DFT results

r²SCAN on HSE06 geometries gives La on Zr's site next to Si on Zr's site in monoclinic ZrO2 [P21/c] (charge 0, spin 1/2, about C1 symmetry, nucleus: O with 1 Si at 1.69 Å, 1 Zr at 2.20 Å and 1 La at 2.55 Å, 2.13 Å from the atom with the most spin) (remark: a lower, rearranged state exists; in a test radical the isotropic part was over 25% off the all-electron value) an isotropic ¹⁷O HFCC of -87.0 MHz and a ¹⁷O anisotropic HFCC A<sub>aniso</sub> (A∥ = A<sub>iso</sub> + 2A_aniso) of -43.9 MHz.

r²SCAN on HSE06 geometries predicts that the vacancy–W complex (VO–WHf) in monoclinic HfO<sub>2</sub> [P2<sub>1</sub>/c] (charge -2, spin 1, on the O site with 3 Hf at a mean 2.08 Å, about C1 symmetry, nucleus: O with 3 Hf at 2.08 to 2.22 Å and 1 W at 2.18 Å, 2.18 Å from the atom with the most spin) (remark: the ground state is unsure; in a test radical the isotropic part was over 25% off the all-electron value) has an isotropic ¹⁷O HFCC of -2.92 MHz and a ¹⁷O anisotropic HFCC A<sub>aniso</sub> (A∥ = A<sub>iso</sub> + 2A_aniso) of -3.04 MHz.

DD-PBE0 on HSE06 geometries gives F on O's site next to Ge on Al's site in α-Al2O3 [R-3c] (charge +1, spin 1/2, about C1 symmetry, nucleus: O with 3 Al at 1.85 to 1.98 Å and 1 Ge at 2.13 Å, 2.13 Å from the atom with the most spin) (remark: this charge is never the stable one) an isotropic ¹⁷O HFCC of -73.2 MHz, a ¹⁷O anisotropic HFCC A<sub>aniso</sub> (A∥ = A<sub>iso</sub> + 2A_aniso) of -14.6 MHz, a ¹⁷O quadrupole coupling constant of 2.49 MHz and an atomic spin population (Voronoi partitioning) of 0.088 electrons.